RbKSeS (P3m1), on the lattice of CsKSeS | HSE06 | mean nearest-neighbour distance: 2.860 Å | average nearest-neighbor distance at the 6-coordinate Rb site: 3.679 Å
MgAg2SiTe4 (I-42m), biaxial ε_∥ = -3%, (100) plane | PBEsol (remark: without LO-TO splitting) | highest optical phonon frequency at Γ: 348 cm⁻¹
CaHfV2O8 (I-4m2) | PBEsol | CBM effective mass: 0.94 mₑ
PdCuZn2 (P4/mmm) | PBEsol | calculated bandgap energy: 0.00 eV